Computed values

Formula; Space group; Case; Functional; Remark; Result
amorphous In-Zn oxide (In:Zn = 5:1); -; "O atom (bonded to 3 In; to 4 In without the defect; 2.89 Å from the defect) at an O vacancy holding two H (charge 0; as two H on metals; the missing O was bonded to 2 In and 1 Zn; nearest metals Zn at 1.9 Å, In at 2.2 Å, In at 2.4 Å, Zn at 3.2 Å and In at 3.4 Å)"; r2SCAN; "such values missed their lab check; a learned potential made the glass; the structure isn't a minimum in HSE06"; "electric quadrupole coupling constant C_Q of the O-17 nucleus 4.22 MHz; EFG asymmetry parameter η 0.50"
polar tetragonal (P4mm) PbZr0.5Ti0.5O3(001) slab between the (001) faces of two short-circuited nickel electrodes; -; 16 cation planes thick, ending in (Zr,Ti)O2 below and PbO above, ordered alloy, fcc Ni strained to fit the film, single domain, at the top electrode; RPBE on r2SCAN+rVV10 geometries; "the same calculation in r2SCAN+rVV10 missed its lab check; an interface reacted; carriers spilled into the film in r2SCAN+rVV10, so barriers and fields reflect a pinned band edge, not the interface; includes any change in the interface's bonding"; electron barrier change ΔΦn upon polarization switching (away from the electrode minus toward it) 0.10 eV
a-Al2O3/a-Si3N4 interface with a nearby nitrogen vacancy; -; 1.2 Å into a-Si3N4 from interface 2, 3 Si neighbors (EF = E_VBM of a-Si3N4, μ set by N2 molecules); HSE06; "one site in one model; the defect moves or rebonds away from this site; not checked against measurements"; "E_f (q = +1) 2.33 eV; E_f (q = 0) 4.78 eV"
dissociation of adsorbed N2O into adsorbed NO and N on N(CH3)2-precovered Mo(110) (4.5 N(CH3)2 per nm²); -; surface cell area 1.12 nm²; r2SCAN+rVV10//rev-vdW-DF2; "not checked against measurements; an adsorbed state may be short-lived; it may split as it lands; the layer rearranges into a higher form than its reference, and a lower one may exist"; energy change of the surface reaction, each species adsorbed on its own -2.50 eV
a-InGaZnO4 model prepared by cooling at 270 K/ps; -; O atom (of those within 4 Å) whose 1s level changes most at an O vacancy (charge 0); LAK with a full core hole on r2SCAN geometries; "such values missed their lab check; a learned potential made the glass; some sites may ionize in a larger cell; some sites aren't minima in HSE06; some sites include a lasting rearrangement of the glass"; "E_onset(defect) − E_onset(defect-free) for the O K edge of the same atom, averaged over the 3 sites bound to 2 In and 2 Zn -0.22 eV; shift of the O K-edge absorption onset relative to the same atom without the defect, mean over the 4 sites bonded to 3 In -0.38 eV; per-atom defect-induced shift of the O K-edge onset, averaged over the 3 O sites coordinated by 1 In, 1 Ga and 1 Zn -0.43 eV; ⟨ΔE_centroid⟩ (O K-edge XAS, same atom with defect minus without, mean over 32 sites) -0.05 eV; shift in the centre of gravity of the O K-edge absorption with respect to the same atom in the absence of the defect, minimum across 32 sites -0.42 eV; ΔE_centroid (O K-edge XAS, same atom with defect minus without, max over 32 sites) 0.29 eV"
a-ZrO2/a-Al2O3 interface with a nearby oxygen vacancy; -; a-Al2O3 side, 5.2 Å from interface 1, site with 3 Al nearest neighbors; HSE06; "one site in one model; a metastable level; a nearby site is lower; a lower state of another sort isn't counted; a lower structure may be missing; this method missed its lab check; includes rebonding"; "charge transition level above the a-ZrO2 VBM for +2 → +1, at the fixed geometry of the initial charge state 4.81 eV; Franck-Condon relaxation energy in charge state +1 after the vertical transition from +2 2.02 eV; charge transition level above the a-ZrO2 VBM for +1 → +2, at the fixed geometry of the initial charge state 0.59 eV; Franck-Condon relaxation energy in charge state +2 after the vertical transition from +1 2.21 eV; ΔQ (+2/+1) 6.6 amu^½ Å"
diffusion of the pair of substitutional As and a vacancy on Si sites along the coincidence interface of tetragonal MoSi2(110) with Ta-terminated WC-type TaN(0001); -; matched at 4:9 surface cells, rotated by 0.1°, TaN strained by 2.8% and 2.5%; RPBE; "the same calculation in r2SCAN missed its lab check; an idealized interface"; E_seg relative to the same defect in bulk MoSi2 (negative = bound) -1.22 eV
hydroxylated α-Al2O3(0001) (15.3 bridging OH/nm²); -; "band of the bend of OH bonded to three Al (the higher in wavenumber of 2 such; one mode per cell) at the reacting site after the step O-SiMe3* + AlMe3 → O-AlMe2* + SiMe4 (earlier: SiMe3(NMe2) binds at O-H and loses NMe2 as HNMe2), cell area 1.4 nm²"; r2SCAN+rVV10; "such values missed their lab check in r2SCAN+rVV10; the product may have lower forms"; "ν̃_harm 1260 cm^-1; vibrational wavenumber in the harmonic approximation with hydrogen exchanged for deuterium 925 cm^-1"
O vacancy complexed with added chlorine near the interface of an Al2O3 film with its Si(001) substrate; -; 0.2 Å deep in a-Al2O3 from interface 1 (top (001) surface of Si); HSE06; "one site in one model; not checked against measurements"; "energy gain on capture of a free Cl atom (positive if bound) without change of the charge state 0 0.80 eV; binding energy relative to an isolated Cl atom with the Fermi level at the Si valence band maximum (positive = bound) 2.09 eV; BE relative to gas-phase atomic Cl (EF = (EC + EV)/2 of Si, positive = favorable binding) 1.52 eV; dissociation energy to release a free Cl atom with the Fermi level at the CBM of Si (positive if bound) 1.15 eV"
BAs (F-43m) with 3.12% of the B atoms replaced by Mg (1.1×10²¹ cm⁻³); -; periodically repeated neutral dopants, lattice constants fixed at the undoped r2SCAN values, no SOC; TASK on r2SCAN geometries; "the same calculation in HSE06 missed its lab check; the mass is rough, as the band is strongly mixed"; "hole optical effective mass 0.357 m0; unscreened plasma frequency 2.10 eV"
Ir(hfac)(CO)2(ads) → Ir(hfac)(CO)(ads) + CO(ads) on Ir(211) bearing 7.7 O atoms per square nanometre; -; 1.82 nm² cell, hfac: hexafluoroacetylacetonate; harmonic transition-state theory on RPBE//rev-vdW-DF2; "the barrier may be far too high, as the path may not begin at the reactant's lowest pose; may be too fast, as any rise to the separated fragments isn't counted"; log₁₀ of the reaction probability per gas-surface collision at 300 °C, without blocking by the layer -24.5
clean (111) facet of bixbyite-structured In2O3; -; C atom (bonded to 3 H and C) of intact adsorbed EtOH, at a coverage of 0.56/nm²; HSE06 ΔSCF on r2SCAN+rVV10 geometries; not checked against measurements; C 1s CLS vs. C bonded to 3 H and C in gas-phase ethanol -0.17 eV
amorphous indium gallium oxide with an atomic In:Ga ratio of 3:1; -; "In atom (with a share of the trapped electrons; neighbours O at 2.06, 2.08, 2.20 and 2.24 Å; nearest metal In at 3.01 Å; 1.96 Å from the defect) at an O vacancy (charge 0; the missing O was bonded to 3 In and 1 Ga; nearest metals In at 1.7 Å, In at 2.0 Å, Ga at 2.4 Å, In at 2.7 Å and In at 3.6 Å)"; r2SCAN; "such values missed their lab check, which had only other elements; a learned potential made the glass; the sign means little, as η is near 1"; "¹¹⁵In C_Q 195 MHz; EFG asymmetry parameter η 0.90"
GaP; -; Si-vacancy pair (Si_Ga–V_Ga), charge 0, spin 1, about Cs symmetry, nucleus: P with 3 Ga at 2.35 Å, with the most spin, mean of 2 alike; DD-PBE0 on HSE06 geometries; the isotropic part lacks core polarization; "³¹P Fermi contact hyperfine constant 197 MHz; b(³¹P) (A∥ = a + 2b) 91.8 MHz"
SiO2(101) (α-cristobalite, 4.9 single silanols/nm²); -; "band of the wag of CH2 bonded to two C (mixed with the twist of CH2 bonded to two C; 4 modes per cell) at the reacting site after the step O-H* + Ir(EtCp)(cod) → O-Ir(cod)* + EtCpH (cod = 1,5-cyclooctadiene), cell area 1.6 nm²"; r2SCAN+rVV10; "such values missed their lab check in r2SCAN+rVV10; the product may have lower forms"; "harmonic vibrational frequency of the band's lowest mode 1316 cm^-1; harmonic wave number of the uppermost mode in the band 1349 cm^-1"
freestanding anatase (I41/amd) TiO2 (101) slab with 6 cation layers; -; 2×1 cell, bare, 1 Ta on Ti sites and 1 N on O sites per 39 Å² cell, dopants in the outermost cation layer; one-shot HSE06 on r2SCAN+rVV10 orbitals and geometries; not checked against measurements; solution energy (taking up monoclinic TaON and giving off rutile TiO2) 0.173 eV per Ta
GaN; -; B-Mn pair (B_Ga–Mn_Ga), charge +1, spin 3/2, about C1 symmetry, nucleus: Ga with 4 N at 1.93 to 2.01 Å, 3.17 Å from the atom with the most spin; HSE06; the isotropic part lacks core polarization; "gallium-69 contact hyperfine constant 19.9 MHz; dipolar hyperfine coupling T(⁶⁹Ga) (A∥ = A_iso + 2T) 1.09 MHz"
single Au atom adsorbed on the Cu(110) surface at a biaxial tensile strain of 1.5%; -; -; transition-state theory on PBEsol with r2SCAN+rVV10's prefactor; "not checked against measurements; the prefactor is assumed, and may be tenfold off"; "Γex per path for adatom exchange with a surface atom at 25 °C 190000 s⁻¹; Γex per path for adatom exchange with a surface atom at 100 °C 4.6e+06 s⁻¹; Γex per path for adatom exchange with a surface atom at 250 °C 1.7e+08 s⁻¹; Γex per path for adatom exchange with a surface atom at 400 °C 1.3e+09 s⁻¹"
tetragonal SrTiO3; I4/mcm; Mg-on-Ti substitution, μ_tot(q = 0) = 0 μB, μ_tot(q = -1) = 1 μB, q = -1 in a metastable atomic configuration; DD-r2SCAN; "one charge is never the lowest (negative U); depends on the cell's size; may include a distortion of the host itself"; "ΔQ (0/-1) 6.46 amu^½ Å; largest single-atom relaxation between charge states 0 and -1 1.14 Å"
vapor-phase conversion of Ti(CH3)Cl3 and AlI3 into TiCl3I and Al(CH3)I2 by exchange of ligands; -; -; ωB97M-V on a saddle from the learned potential OrbMol-v2; "not checked against measurements; DFT didn't confirm this saddle"; Eel(TS) − ΣE_el(isolated reactants) for the singlet path 16.0 kJ/mol
amorphous 2:3:1 indium-gallium-zinc oxide; -; "Zn atom (bonded to 4 O; 3.74 Å from the defect) at interstitial H (charge +1; as a hydroxyl; nearest metals Ga at 2.6 Å, Ga at 2.6 Å, In at 2.7 Å, Zn at 2.8 Å and Ga at 2.8 Å)"; LAK on r2SCAN geometries; "such values missed their lab check; a learned potential made the glass; includes a lasting rearrangement of the glass"; ⁶⁷Zn C_Q 27.7 MHz
an N vacancy near the interface of Al2SiO5 on GaN(0001); -; 0.8 Å into the GaN from interface 2, the N face, (000-1), of GaN against Al2SiO5, at a site bonded to 3 Ga + 1 Si; TASK; "one site in one model; includes a wider rearrangement of the stack; the same calculation in HSE06 missed its lab check"; "Et − Ev (+3/+1), GaN 0.22 eV; Et − Ev (+1/-1), GaN 3.05 eV"
diffusion of the pair of substitutional S and a vacancy on Ni sites along the coincidence interface of NiAl(110) with two sheets of graphene; -; matched at 9:20 surface cells, rotated by 30°, graphene strained by 0.8% and -1.2%; r2SCAN+rVV10; "the same calculation in r2SCAN missed its lab check; an idealized interface; a path might leave an antisite behind"; "migration barrier along [1-10] 2.07 eV; lowest-direction migration energy relative to bulk -0.92 eV; migration barrier in the easiest direction minus the bulk's, plus the segregation energy -3.85 eV"
cubic diamond (C); -; Hf on a lattice site, charge -1, spin 1/2, about D2d symmetry, nucleus: C with 3 C at 1.49 Å and 1 Hf at 1.92 Å, 1.92 Å from the atom with the most spin, mean of 4 alike; r2SCAN on HSE06 geometries; in a test radical the isotropic part was over 25% off the all-electron value; "A_iso(¹³C) -7.42 MHz; dipolar part of the ¹³C hyperfine interaction, (A∥ − A_iso)/2 -0.42 MHz"
amorphous indium gallium oxide with an atomic In:Ga ratio of 1:2; -; "O atom (bonded to 1 In and 2 Ga; 2.91 Å from the defect) at an O vacancy (charge +2; the missing O was bonded to 3 Ga; nearest metals Ga at 1.9 Å, Ga at 2.2 Å, Ga at 2.6 Å, In at 2.8 Å and Ga at 3.1 Å)"; r2SCAN; "such values missed their lab check; a learned potential made the glass; includes a lasting rearrangement of the glass; the sign means little, as η is near 1"; "electric quadrupole coupling constant C_Q of the O-17 nucleus -4.00 MHz; EFG asymmetry parameter η 0.90"
OCHCHCO* dissociation to OCCHCO* + H* at the (100) surface of rhodium; -; -; RPBE//rev-vdW-DF2; not checked against measurements; energy change of the surface reaction, each species adsorbed on its own -0.04 eV
Co; Fm-3m; P bound to a monovacancy, ferromagnetic, equilibrium vacancy concentration, p(P2) = 1 bar, assuming no compound formation; RPBE; "not checked against measurements; beyond the dilute limit, so only a formal value"; "log10 of the equilibrium concentration of dissolved P in atoms per host atom at 100 °C 10.7; log10 of the equilibrium concentration of dissolved P in atoms per host atom at 400 °C 4.3; log10 of the equilibrium concentration of dissolved P in atoms per host atom at 800 °C 1.3"
anatase TiO2(001) hydroxylated to 4.7 terminal OH groups/nm²; -; "surface Ti atom (bonded to 6 O; 1.4 Å below the adsorbate-free surface's top heavy atom) beside reacted XeF2 (split into Xe (with no bond to the surface) and 2 × F (on Ti)), at a coverage of 0.78/nm²"; r2SCAN+rVV10; "the real surface's full reconstruction is left out; other products may be lower"; "length of the shortest titanium–oxygen bond 1.82 Å; max. Ti-O bond distance 2.21 Å"
wet-chemical oxidation of the Si-Si bond in the silicon model cluster SiH3-SiH3 by aqueous HO2⁻; -; microsolvated by 6 additional H2O, etchant at 1 M, multistep oxidative route, not the lowest identified; ωB97M-V/C-PCM//B3LYP-D4; this method missed its lab check; Gibbs free energy of activation ΔG‡ at 25 °C for the greatest climb from the reactants or any previously reached minimum 60.9 kJ/mol
the reaction Al(Me-amd)I* → Al(Me-amd)* + I* on Al/Cu-terminated η2-CuAl(001) (axes b < c < a); -; Me-amd: N,N'-dimethylacetamidinate; harmonic transition-state theory on r2SCAN+rVV10//rev-vdW-DF2; "the same calculation in rev-vdW-DF2 missed its lab check on barriers; the saddle has no imaginary mode on a rigid slab"; "log10 of the forward rate coefficient in s⁻¹ at 200 °C 4.2; log10 of the forward rate coefficient in s⁻¹ at 300 °C 5.6; log10 of the forward rate coefficient in s⁻¹ at 400 °C 6.7; log10(k_rev/s⁻¹) at 300 °C, per site at unit coverages 12.2"
one V atom on free-standing monolayer 1H-TaS2 with O in place of one S of the upper face; -; where it lands from above, in a periodic sheet of 48 atoms; rev-vdW-DF2; -; E_vac − EF on the atom's side 5.54 eV
Si; -; Au-Si pair (Au_Si–Si_i), μ_tot(q = 0) = 1 μB, μ_tot(q = -1) = 0 μB, q = 0 in a metastable atomic configuration; HSE06; "it has rearranged away from the named sites; one charge is never the lowest (negative U); such values missed their lab check"; "ΔE_rel at q = 0, initial geometry q = -1 0.35 eV; ΔE_rel at q = -1, initial geometry q = 0 0.37 eV"